Calculated properties

Co4Cu3 (P3m1, #156), substitutional Ni on the Cu site (NiCu) (site 5 of 6), Ni doping level: 16.7%; GGA-PBEsol; DOS within ~0.4 eV of E_F: 0.864 states/eV per atom; electron spin polarization in an energy window around E_F: -51.85 %; net spin magnetic moment per cell: 12.99 μ_B; highest spin moment of any atom: 1.661 μ_B
HfNiSi4 (C2/m); r²SCAN; DOS within ~0.4 eV of E_F: 0.292 states/eV per atom